r2SCAN+D3(BJ) run on triclinic VNIF3 [P-1, #2] finished: static dielectric constant ε_0 = 5.1
DFT (PBEsol) run on orthorhombic KHg2InSe4 [I222, #23], +4.5% [100]/[010] shear strain finished: static dielectric constant ε_0 = 11.0
DFT (PBEsol) run on Cs2NaInCl6 [Fm-3m] finished: static dielectric constant ε_0 = 8.8
PBEsol+D3(BJ) run on trigonal BaCa2Bi2 [P-3m1, #164] finished: static dielectric constant ε_0 = 14.8
DFT (r2SCAN) run on orthorhombic BaYCuS3 [Cmcm, #63], +1.12% [001]/[010] shear strain finished: static dielectric constant ε_0 = 14.1
DFT (r2SCAN) run on tetragonal K2NaVO8 [I-42m, #121] finished: static dielectric constant ε_0 = 16.5
DFT (r2SCAN) run on trigonal Tl2ZrF6 [P-3m1, #164] finished: static dielectric constant ε_0 = 27.7
DFT (r2SCAN) run on rhombohedral Zn5S4Se [R3m, #160] finished: static dielectric constant ε_0 = 8.8